When Cr2 O4 Sr1 (Pmmn) is calculated with r2SCAN+U shifted to the HSE06 gap, the absorption threshold for vertical transitions at α = 1 μm⁻¹ is 4.98 eV, the calculated absorption threshold measured from the band-gap energy is 0.42 eV, the absorption threshold for vertical transitions at α = 10 μm⁻¹ is 5.21 eV, the α at 589 nm (direct transitions only) is 0.00 per μm and the limiting efficiency of a 0.5-micrometre-thick solar cell based on the direct absorption spectrum is 0.0 %. We ran r2SCAN shifted to the HSE06 gap on Cs2 Ge2 O6 Zn1 (C222₁) and found that its absorption threshold for vertical transitions at α = 1 μm⁻¹ is 5.00 eV, its calculated absorption threshold measured from the band-gap energy is 0.10 eV, its absorption threshold for vertical transitions at α = 10 μm⁻¹ is 6.00 eV, its α at 589 nm (direct transitions only) is 0.00 per μm and its limiting efficiency of a 0.5-micrometre-thick solar cell based on the direct absorption spectrum is 0.0 %.